Simulation summary

Calculations on ZnGa2Te4 (100)/Ba2In2O5 (100) with r²SCAN+rVV10 yield an interfacial work of separation of 0.91 J m-2, a shortest nearest-neighbor distance across the interface of 1.81 Å and an interface dipole of -0.25 eV.